Q: What does HISS give for a Pt substitutional on Ga in 3C-GaP (total spin moment of 1 μB in the -2 charge state and 0 μB in the -3 charge state) (remark: such values missed their lab check)?
A: The emission width at 0 K (hole capture at charge -3) is 0.15 eV.

Q: What does r2SCAN give for an Al–vacancy defect pair (Al_Si–Vac_C) in 4H-SiC (on the hexagonal site of Si and the quasi-cubic site of C, magnetic moment 0 μB at charge -1 and 1 μB at charge -2, metastable configuration at charge -1) (remark: the spin is unsure; a lower electronic state was found; such values missed their lab check)?
A: The emission width at 0 K (hole capture at charge -2) is 0.36 eV.

Task: estimate the HSE06 result for Co on La's site in hexagonal La2O3 [P-3m1] (net spin 3 μB at charge -1 and 2 μB at charge -2, in a metastable form at charge -2) (remark: it has rearranged away from the named sites; one vibration describes it poorly; the host also self-traps holes; such values missed their lab check).
Answer: emission width at 0 K (hole capture at charge -2) 0.39 eV

Q: What does HISS give for a F–vacancy defect pair (F_O–Vac_Zn) in wurtzite ZnO (total spin moment of 1 μB in the 0 charge state and 0 μB in the -1 charge state) (remark: such values missed their lab check)?
A: The emission width at 0 K (electron capture at charge 0) is 0.48 eV.

Q: What does HSE06 give for a Cl substitutional on As in ZB GaAs (total spin moment of 0 μB in the +2 charge state and 1 μB in the +1 charge state) (remark: one charge is never the lowest (negative U); such values missed their lab check)?
A: The emission width at 0 K (hole capture at charge +1) is 0.22 eV.

Q: What does r2SCAN give for a Se–Te defect pair (Se_Si–Te_Si) in diamond cubic Si (total spin moment of 0 μB in the +2 charge state and 1 μB in the +1 charge state) (remark: such values missed their lab check)?
A: The emission width at 0 K (electron capture at charge +2) is 0.05 eV and the emission width at 0 K (hole capture at charge +1) is 0.06 eV.

Q: What does DD-r2SCAN give for an O vacancy defect in bromellite (BeO) (total spin moment of 1 μB in the -1 charge state and 0 μB in the -2 charge state) (remark: one charge is never the lowest (negative U); a lower electronic state was found; such values missed their lab check)?
A: The emission width at 0 K (hole capture at charge -2) is 0.73 eV.

Q: What does HISS give for a C substitutional on O in o-HfO2 [No. 29] (oxygen site having 4 hafnium neighbours, mean distance 2.18 Å, excess of spin-up over spin-down worth 0 μB at charge +6 and 1 μB at charge +5, charge +6 relaxed to a metastable form) (remark: it has rearranged away from the named sites; one charge is never the lowest (negative U); an unsure charge correction; a lower structure may be missing; such values missed their lab check)?
A: The emission width at 0 K (electron capture at charge +6) is 0.56 eV.

Q: What does HISS give for As on O's site in alpha-Al2O3 [R-3c] (net spin 0 μB at charge +3 and 1 μB at charge +2, in a metastable form at charge +3) (remark: it has rearranged away from the named sites; one charge is never the lowest (negative U); such values missed their lab check)?
A: The emission width at 0 K (electron capture at charge +3) is 0.78 eV and the emission width at 0 K (hole capture at charge +2) is 0.65 eV.

Q: What does DD-r2SCAN give for a Hf–vacancy defect pair (Hf_In–Vac_Ga) in InGaZnO4 [No. 10] (cation-ordered structure, In site coordinated by 6 O, average distance 2.19 Å, total magnetic moment 2 μB for q = 0 and 1 μB for q = -1) (remark: one charge is never the lowest (negative U); such values missed their lab check)?
A: The emission width at 0 K (electron capture at charge 0) is 0.51 eV and the emission width at 0 K (hole capture at charge -1) is 0.39 eV.

Task: estimate the r2SCAN result for a Na substitutional on Al in wurtzite AlN [No. 186] (total spin moment of 1 μB in the -1 charge state and 0 μB in the -2 charge state) (remark: such values missed their lab check).
Answer: emission width at 0 K (electron capture at charge -1) 0.55 eV and emission width at 0 K (hole capture at charge -2) 0.39 eV

Task: estimate the r2SCAN result for W on Hf's site next to interstitial H in HfZrO4 [Pc] (net spin 1 μB at charge +2 and 2 μB at charge +1, in a metastable form at charge +2) (remark: the pair isn't bound at some charges; the host also self-traps holes; such values missed their lab check).
Answer: emission width at 0 K (hole capture at charge +1) 0.53 eV

Task: estimate the HISS result for a F–vacancy defect pair (F_O–Vac_In) in bixbyite In2O3 [No. 206] (at the In site with 6 O neighbors (average distance 2.19 Å), spin moment 2 μB in the +2 charge state and 1 μB in the +1 charge state) (remark: the same atoms are lower as another defect; such values missed their lab check).
Answer: emission width at 0 K (electron capture at charge +2) 0.50 eV

Task: estimate the DD-r2SCAN result for Mg on C's site next to interstitial H in C [Fd-3m] (net spin 1 μB at charge 0 and 0 μB at charge -1) (remark: such values missed their lab check).
Answer: emission width at 0 K (electron capture at charge 0) 0.28 eV and emission width at 0 K (hole capture at charge -1) 0.24 eV

Q: What does DD-r2SCAN give for the N self-interstitial in BN [No. 216] (total spin moment of 1 μB in the 0 charge state and 0 μB in the -1 charge state) (remark: such values missed their lab check)?
A: The emission width at 0 K (electron capture at charge 0) is 0.71 eV and the emission width at 0 K (hole capture at charge -1) is 0.56 eV.

Task: estimate the DD-r2SCAN result for a Co substitutional on Ga in monoclinic Ga2O3 (at the Ga site with 6 O neighbors (average distance 2.00 Å), spin moment 1 μB in the +1 charge state and 0 μB in the 0 charge state) (remark: the spin is unsure; a lower electronic state was found; such values missed their lab check).
Answer: emission width at 0 K (electron capture at charge +1) 0.51 eV

Q: What does HSE06 give for Mn on Mg's site in MgO [Fm-3m] (net spin 4 μB at charge +1 and 5 μB at charge 0) (remark: such values missed their lab check)?
A: The emission width at 0 K (electron capture at charge +1) is 0.86 eV and the emission width at 0 K (hole capture at charge 0) is 0.74 eV.

Q: What does r2SCAN give for a vacancy–H defect pair (Vac_N–H_i) in β-Si3N4 (at the N site with 3 Si neighbors (average distance 1.74 Å), spin moment 0 μB in the -2 charge state and 1 μB in the -3 charge state) (remark: such values missed their lab check)?
A: The emission width at 0 K (hole capture at charge -3) is 0.62 eV.

Task: estimate the DD-r2SCAN result for interstitial N in m-ZrO2 (N↑ − N↓ equivalent to 0 μB at q = +1 and 1 μB at q = 0, higher-lying local minimum at q = +1) (remark: a lower electronic state was found; one charge is never the lowest (negative U); one vibration describes it poorly; the host also self-traps holes; such values missed their lab check).
Answer: emission width at 0 K (hole capture at charge 0) 0.43 eV

Task: estimate the HSE06 result for Ge on Al's site in zinc-blende AlAs [F-43m] (net spin 0 μB at charge +1 and 1 μB at charge 0) (remark: such values missed their lab check).
Answer: emission width at 0 K (hole capture at charge 0) 0.18 eV

Task: estimate the DD-r2SCAN result for a Nb substitutional on In in zinc-blende InP (total spin moment of 0 μB in the +2 charge state and 1 μB in the +1 charge state) (remark: such values missed their lab check).
Answer: emission width at 0 K (electron capture at charge +2) 0.15 eV

Task: estimate the HISS result for an Ag substitutional on Ti in tetragonal SrTiO3 [No. 140] (total spin moment of 1 μB in the -2 charge state and 0 μB in the -3 charge state) (remark: depends on the cell's size; may include a distortion of the host itself; such values missed their lab check).
Answer: emission width at 0 K (hole capture at charge -3) 0.50 eV

Q: What does HSE06 give for N on O's site in ZrSiO4 [I41/amd] (net spin 2 μB at charge +3 and 1 μB at charge +2, in a metastable form at charge +2) (remark: one charge is never the lowest (negative U); the same atoms are lower as another defect; such values missed their lab check)?
A: The emission width at 0 K (electron capture at charge +3) is 0.63 eV.

Q: What does r2SCAN give for P on Si's site next to a vacancy of Si in zinc-blende SiGe [F-43m] (an ordered alloy, net spin 0 μB at charge +1 and 1 μB at charge 0) (remark: the same atoms are lower as another defect; the spin is unsure; such values missed their lab check)?
A: The emission width at 0 K (electron capture at charge +1) is 0.06 eV.